DFT results

According to DFT-LDA, 2H-WTe2 in P63/mmc has an electron effective mass of 0.47 m₀.

According to GGA-PBEsol, WMoO4 in No. 187 has an electron effective mass of 0.64 m₀.

According to rSCAN, LiTlCl3 in Fm-3m has an electron effective mass of 0.28 m₀.

According to GGA-PBEsol, CdZn4S5 in R3m (on the lattice of CdZn4Se5) has an electron effective mass of 0.13 m₀.

At the GGA-PBEsol level, InGaAlP3 in No. 8 (remark: doubtful) shows an electron effective mass of 0.35 m₀.

According to GGA-PBE, HfTi3O8 in No. 65 (+2% strain applied along the [100] axis) (remark: doubtful) has an electron effective mass of 0.89 m₀.

According to AM05, In2AlN3 in No. 156 has an electron effective mass of 0.07 m₀.

According to rev-vdW-DF2, MnCl2 in No. 12 (under +4.5% shear between [010] and [100]) (remark: doubtful) has an electron effective mass of 2.26 m₀.

At the DFT-LDA level, Rb2S3 in No. 36 (remark: doubtful: the differences between the cells may be largely numerical noise or rounding) shows an electron effective mass of 0.63 m₀.

At the GGA-PBE level, CdHgZn2S4 in No. 8 (under biaxial strain of -1% in the (100) plane) shows an electron effective mass of 0.12 m₀.

At the GGA-PBEsol level, Ba3ZrSn2O9 in No. 164 shows an electron effective mass of 0.33 m₀.

At the mBJ level, RbBiO2 in No. 166 shows an electron effective mass of 0.43 m₀.

At the GGA-PBE level, Ga3P2As in No. 9 (under biaxial strain of -2% in the (001) plane) shows an electron effective mass of 0.08 m₀.

According to GGA-PBEsol, Sr2NiMoO6 in No. 87 (remark: doubtful) has an electron effective mass of 0.65 m₀.

At the GGA-PBEsol level, Al5BN6 in No. 146 ((0001)-plane biaxial strain: +1%, cell clamped out of plane) shows an electron effective mass of 0.34 m₀.

At the DFT-LDA level, KBaZrNbO6 in F-43m (+0.8% biaxial strain in the (001) plane) shows an electron effective mass of 0.46 m₀.

At the GGA-PBEsol level, Ta2O5 in No. 59 shows an electron effective mass of 0.41 m₀.

According to GGA-PBE, Ta3N5 in No. 63 ((001)-plane biaxial strain: +1.6%, cell clamped out of plane) has an electron effective mass of 0.45 m₀.

At the rev-vdW-DF2 level, W2Mo2Se7Te in No. 6 ((100)-plane biaxial strain: +1.5%, cell clamped out of plane) shows an electron effective mass of 0.78 m₀.

At the GGA-PBE level, GeSi3 in No. 156 (under biaxial strain of +1.5% in the (0001) plane) (remark: doubtful) shows an electron effective mass of 0.12 m₀.

At the GGA-PBEsol level, YSc3InN5 in No. 8 (under biaxial strain of +2% in the (010) plane) shows an electron effective mass of 0.35 m₀.

According to GGA-PBEsol, Al3PAs2 in No. 36 (+3% strain applied along the [010] axis) has an electron effective mass of 0.32 m₀.

According to r²SCAN, BaAl2HfO6 in No. 123 has an electron effective mass of 0.58 m₀.

According to GLLB-SC, Si2GeO6 in No. 21 (under biaxial strain of +2.4% in the (100) plane) has an electron effective mass of 0.60 m₀.